Simulation summary

formula; space group; case; functional; result; measured
ordered CuGaTe₁.₅S₀.₅; Fmm2; -; an independent-particle absorption spectrum (r2SCAN, shifted to HSE06's gap); "calculated offset of the absorption edge above E_g 0.36 eV; birefringence at a wavelength of 589 nm 0.650; refractive index at 589 nm 3.42"; -
HfTi3O8; P2/c; -; an independent-particle absorption spectrum (r2SCAN, shifted to HSE06's gap); "calculated offset of the absorption edge above E_g 0.14 eV; birefringence at a wavelength of 589 nm 0.151; refractive index at 589 nm 2.37"; -
Cs1 S2 Sb1; P2₁/c; -; an independent-particle absorption spectrum (r2SCAN, shifted to HSE06's gap); "calculated offset of the absorption edge above E_g 0.17 eV; birefringence at a wavelength of 589 nm 0.468; refractive index at 589 nm 2.61"; -
B1 Br1 O3 Pb2; P321; -; an independent-particle absorption spectrum (r2SCAN, shifted to HSE06's gap); "calculated offset of the absorption edge above E_g 0.12 eV; birefringence at a wavelength of 589 nm 0.020; refractive index at 589 nm 2.05"; -
LaCuOTe; P4/nmm; -; an independent-particle absorption spectrum (r2SCAN, shifted to HSE06's gap); "calculated offset of the absorption edge above E_g 0.20 eV; birefringence at a wavelength of 589 nm 0.137; refractive index at 589 nm 3.00"; -
O2 S1 Sc2; P6₃/mmc; -; an independent-particle absorption spectrum (r2SCAN, shifted to HSE06's gap); "calculated offset of the absorption edge above E_g 0.63 eV; birefringence at a wavelength of 589 nm 0.035; refractive index at 589 nm 2.45"; -
Al1 Li1 Mg1 Mo3 O12; R-3; -; an independent-particle absorption spectrum (r2SCAN, shifted to HSE06's gap); "calculated offset of the absorption edge above E_g 0.12 eV; birefringence at a wavelength of 589 nm 0.008; refractive index at 589 nm 1.89"; -
Br4 K1 O1 Ta1; C2; -; an independent-particle absorption spectrum (r2SCAN, shifted to HSE06's gap); "calculated offset of the absorption edge above E_g 0.17 eV; birefringence at a wavelength of 589 nm 0.185; refractive index at 589 nm 2.10"; -
ordered Ba₀.₅Sr₀.₅Fe₂O₄; P-31m; gap: HSE06, wavelength: 589, thickness: 200; an independent-particle absorption spectrum (r2SCAN+U, shifted to HSE06's gap); "calculated offset of the absorption edge above E_g 0.01 eV; refractive index at 589 nm 2.01; birefringence at a wavelength of 589 nm 0.031"; -
monoclinic Y₂MoO₆; -; -; an independent-particle absorption spectrum (r2SCAN, shifted to HSE06's gap); "calculated offset of the absorption edge above E_g 0.58 eV; birefringence at a wavelength of 589 nm 0.107; refractive index at 589 nm 2.16"; -
chalcopyrite CuAlS₂; -; gap: HSE06, wavelength: 589, thickness: 500; an independent-particle absorption spectrum (r2SCAN, shifted to HSE06's gap); "calculated offset of the absorption edge above E_g 0.21 eV; refractive index at 589 nm 2.46; birefringence at a wavelength of 589 nm 0.022"; refractive index 2.4 (chalcopyrite)
Ba1 Bi2 O6; P-31m; gap: HSE06, wavelength: 589, thickness: 500; an independent-particle absorption spectrum (r2SCAN, shifted to HSE06's gap); "calculated offset of the absorption edge above E_g 0.50 eV; refractive index at 589 nm 2.04; birefringence at a wavelength of 589 nm 0.073"; -
Cu1 Ga1 Te4 Zn2; I-42m; -; an independent-particle absorption spectrum (r2SCAN, shifted to HSE06's gap); "calculated offset of the absorption edge above E_g 0.12 eV; birefringence at a wavelength of 589 nm 0.072; refractive index at 589 nm 3.37"; -
Bi2 O3; Pccn; -; an independent-particle absorption spectrum (r2SCAN, shifted to HSE06's gap); "calculated offset of the absorption edge above E_g 0.57 eV; birefringence at a wavelength of 589 nm 0.134; refractive index at 589 nm 2.26"; Bi2 O3 (P21/c): refractive index 2.45 (at 589 nm)
F5 O1 Sn2; C2/m; -; an independent-particle absorption spectrum (r2SCAN, shifted to HSE06's gap); "calculated offset of the absorption edge above E_g 0.62 eV; birefringence at a wavelength of 589 nm 0.066; refractive index at 589 nm 1.71"; -
TeSe; P1; -; an independent-particle absorption spectrum (r2SCAN, shifted to HSE06's gap); "calculated offset of the absorption edge above E_g 0.08 eV; birefringence at a wavelength of 589 nm 0.975; refractive index at 589 nm 5.98"; TeSe (phase not stated): refractive index 2.8 (film, at 550 nm)